Calculated properties

Compound	System	Method	Remark	Segregation energy at the most stable site, relative to a substitutional site in bulk Mo (negative = favorable segregation) [eV]
Rh at the Σ13 symmetric tilt grain boundary of bcc Mo with boundary plane (510) and tilt axis [001]	one solute atom per 0.76 nm²	PBEsol	the same calculation in r2SCAN missed its lab check	-0.94